Computed values

Ga1 Ge4 La2 Zn3 (P4̄m2), neutral lanthanum monovacancy, 30-atom host supercell, chemical potentials taken from the elemental phases by DFT-r2SCAN (remark: doubtful) => formation energy 2.9 eV
Cu1 Nb2 Zn3 (P6₃/mmc), neutral niobium monovacancy, 36-atom host supercell, chemical potentials taken from the elemental phases by DFT-HSE06 (remark: doubtful: it includes the strain energy of another functional's geometry) => formation energy 2.2 eV
Ru1 Ta1 Ti1 W1 (P4mm), neutral tantalum monovacancy, 32-atom host supercell, chemical potentials taken from the elemental phases by DFT-r2SCAN => formation energy 4.6 eV
Sb2 Sc2 Y1 Zr1 (I4mm), neutral zirconium monovacancy, 30-atom host supercell, chemical potentials taken from the elemental phases by PET-OMat-S (machine-learned potential) => formation energy 1.4 eV